Computed values

[r2SCAN] P at the Σ3 (111)[1-10] symmetric tilt grain boundary in fcc Ir, one solute atom per 0.77 nm² (remark: not checked against measurements): surface segregation energy from a substitutional site in bulk Ir, solute at its most stable site on either fracture surface (negative if bound) = -3.57 eV